Computed values

CaZnAl (Pnma)
functional: DFT (r2SCAN)
mean net atomic charge of Ca from Bader analysis: 1.33 e
mean net atomic charge of Zn from Bader analysis: -1.31 e
mean net atomic charge of Al from Bader analysis: -0.03 e

PuPdPt₂ (P4/mmm)
functional: DFT (r2SCAN)
Pt 5d orbital occupancy per atom: 8.9
barycentre of the filled part of the Pt 5d band referenced to the Fermi energy: -3.33 eV

ScPuO₃ (Pnma)
functional: DFT (r2SCAN)
saturation magnetic polarisation Js: 0.90 T

SiC6N4H8F6 (Cmmm)
functional: r2SCAN+rVV10
Si 3p orbital occupancy per atom: 0.6
mean energy of the filled silicon 3p states measured from the valence band edge: -5.94 eV
C 2p orbital occupancy per atom: 2.8
mean energy of the filled carbon 2p states measured from the valence band edge: -5.37 eV
N 2p orbital occupancy per atom: 3.4
mean energy of the filled nitrogen 2p states measured from the valence band edge: -6.93 eV

LaMg5Ag2 (Immm)
functional: DFT (r2SCAN)
Vzz at the La nucleus: 10.7 ×10²¹ V/m²
(Vxx − Vyy)/Vzz at the La site: 0.44
magnitude of CQ(La): 53.4 MHz
highest-frequency La NQR line: 11.2 MHz
Vzz at the Ag nucleus: 2.13 ×10²¹ V/m²
(Vxx − Vyy)/Vzz at the Ag site: 0.70

HfNiPt₆ (P4/mmm)
functional: DFT (r2SCAN)
DOS at the Fermi level: 0.98 per eV per atom

Au₄Sb₂Te₃ (C2/m)
functional: r2SCAN+rVV10
unscreened plasma energy of the conduction electrons: 5.38 eV
minimum unscreened ħω_p over polarizations: 4.69 eV
first (lowest) plasmon energy: 15.38 eV
LSPR quality factor −ε′/ε″ (λ = 633 nm): 1.2
solar energy absorption of an opaque layer: 20 %
daylight transmission at 10 nm thickness: 17 %

Li₃Cr₂ZrS₆ (C2/m)
functional: DFT (r2SCAN)
magnetic moment per atom: 0.0 μB/atom